DFT results

GaBa2Ge3 [Fmmm] was studied in DFT-r2SCAN, where its field gradient Vzz (Ga) equals -0.68 ×10²¹ V/m², its field gradient's asymmetry (Ga) equals 0.61, its quadrupole coupling size (Ga) equals 2.83 MHz and its highest NQR line (Ga) equals 1.50 MHz. Within DFT-r2SCAN, Ta5VW4 [P4/mmm] is found to have a net magnetic moment of 0.0 μB per atom. Within r²SCAN+U, Ti2Sr3O6 [Immm] is found to have a states at the Fermi level of 0.12 per eV per atom. RhMnTaTi [P4mm] was studied in DFT-r2SCAN, where its formation energy equals -0.4 eV per atom. PaRbTe2 [R-3m] was studied in r²SCAN+rVV10, where its volume equals 37 Å³ per atom. GaRhRuZr [F-43m] was studied in DFT-r2SCAN, where its electrons per atom (filled shells, Zr 4d) equals 2.9, its band centre from the Fermi level (filled shells, Zr 4d) equals -3.30 eV, its electrons per atom (filled shells, Ru 4d) equals 7.5, its band centre from the Fermi level (filled shells, Ru 4d) equals -2.51 eV, its electrons per atom (filled shells, Rh 4d) equals 8.3 and its band centre from the Fermi level (filled shells, Rh 4d) equals -3.32 eV. Sn4Al [P2/c] was studied in DFT-HSE06, where its calculated band gap equals 0.0 eV. LaMgCu17 [R3m] was studied in DFT-r2SCAN, where its nearest neighbours (Cu–Cu) equals 2.40 Å, its nearest neighbours (Mg–Cu) equals 2.92 Å and its nearest neighbours (La–Cu) equals 3.02 Å. Au3CuY2Ge4 [P-4m2] was studied in DFT-r2SCAN, where its mean Bader charge (Y) equals 1.80 e, its mean Bader charge (Cu) equals -0.06 e, its mean Bader charge (Au) equals -1.07 e and its mean Bader charge (Ge) equals -0.08 e. Within DFT-r2SCAN, Rh2NiLa [R-3m] is found to have a mean Bader basin volume (La) of 19.6 Å³, a mean Bader basin volume (Ni) of 13.0 Å³ and a mean Bader basin volume (Rh) of 17.8 Å³. Within r²SCAN+rVV10, ScTlNa2I6 [R3] is found to have a field gradient Vzz (Tl) of 1.13 ×10²¹ V/m², a field gradient's asymmetry (Tl) of 0.00, a field gradient Vzz (Sc) of -0.08 ×10²¹ V/m², a field gradient's asymmetry (Sc) of 0.00, a quadrupole coupling size (Sc) of 0.425 MHz and a highest NQR line (Sc) of 0.091 MHz. Nb2TaS6 [C2/m] was studied in r²SCAN+rVV10, where its plasma frequency equals 2.80 eV, its rms Fermi velocity equals 3.87 ×10⁵ m/s, its resistivity times mean free path equals 25.9 ×10⁻¹⁶ Ω m², its lowest plasma frequency equals 0.97 eV, its highest plasma frequency equals 3.89 eV and its resistivity times mean free path along best axis equals 13.9 ×10⁻¹⁶ Ω m². Within DFT-HSE06, C7H7BO3 [Cc] is found to have a calculated least direct gap of 3.74 eV and a calculated band gap with spin-orbit coupling of 3.71 eV. Within r²SCAN+rVV10, Sn3AsTe2 [I4/mmm] is found to have an electrons per atom (filled shells, Sn 5s) of 1.8, a band centre from the Fermi level (filled shells, Sn 5s) of -6.32 eV, an electrons per atom (filled shells, Sn 5p) of 2.0, an electrons per atom (filled shells, As 4s) of 1.7, a band centre from the Fermi level (filled shells, As 4s) of -10.55 eV and an electrons per atom (filled shells, As 4p) of 3.6. Sr2CaZnN [P4/mmm] was studied in r²SCAN+rVV10, where its permittivity at 633 nm (ε1) equals 3.6 and its permittivity at 633 nm (ε2) equals 3.5. Within r²SCAN shifted to the HSE06 gap, SnHfBa2O6 [Fm-3m] is found to have a refractive index at long wavelengths of 1.99, an electronic permittivity of 3.94, a refractive index at 589 nm of 2.02, a Abbe number of 45, an onset of direct absorption at 1 per μm of 6.21 eV and a calculated onset above band gap of 0.38 eV. Within DFT-r2SCAN, Ti4C2PS [P-6m2] is found to have a colour CIELAB (L*) of 74, a colour CIELAB (a*) of 2, a colour CIELAB (b*) of 3 and a colour CIELAB (C*) of 4. CdSb2 [P-3m1] was studied in r²SCAN+rVV10, where its shear modulus equals 21.0 GPa, its Young's modulus equals 55.2 GPa, its Poisson ratio equals 0.31, its density equals 7.13 g/cm³, its hydrostatic bulk modulus equals 49.0 GPa and its universal anisotropy index equals 2.0. Within DFT-r2SCAN, FeMnTi6 [I4/mmm] is found to have an elastic constant (C11) of 203 GPa, an elastic constant (C12) of 134 GPa, an elastic constant (C13) of 84.7 GPa, an elastic constant (C33) of 180 GPa, an elastic constant (C44) of 53.9 GPa and an elastic constant (C66) of 107 GPa. Within DFT-r2SCAN, MnWP2 [P6_3/mmc] is found to have a field gradient Vzz (P) of 0.06 ×10²¹ V/m² and a field gradient's asymmetry (P) of 0.00. Within r²SCAN+rVV10, AgSbP2S6 [P-1] is found to have an electron mass (at 14° from [1−1−1]) of 0.35 m_e, an electron mass (at 21° from [101]) of 0.50 m_e and an electron mass (at 22° from [11−1]) of 0.92 m_e. Within DFT-r2SCAN, Y2RhAs [Amm2] is found to have a nearest neighbours (Rh–As) of 2.80 Å and a nearest neighbours (Y–Rh) of 2.90 Å. Within r²SCAN+U+rVV10, Mo2Br8Cl [C2/m] is found to have a net magnetic moment of 0.0 μB per atom. AlAg2TlF6 [R-3] was studied in r²SCAN with spin–orbit coupling, where its valence spin splitting equals 0.00 meV, its valence spin splitting coefficient α equals 0.00 eV Å, its conduction spin splitting equals 0.00 meV and its conduction spin splitting coefficient α equals 0.00 eV Å.